Simulation summary

Task: estimate the r2SCAN result for AsGa<sub>2</sub>O<sub>8</sub>Ta [Cmmm] (-1.2% biaxial strain in the (010) plane) (remark: without LO-TO splitting).
Answer: top zone-centre optical mode 919 cm-1

Q: What does HSE06 give for Cd5SSe4 [I4/mmm]?
A: The theoretical E<sub>g</sub> (direct) is 1.320 eV.

Task: estimate the MACE-MPA-0 (machine-learned potential) result for Ag<sub>3</sub>Ti [P6<sub>3</sub>/mmc] (remark: without LO-TO splitting).
Answer: top zone-centre optical mode 188 cm-1

Q: What does B1WC give for AgAuBaS<sub>2</sub> [Cmme]?
A: The theoretical band gap is 1.68 eV.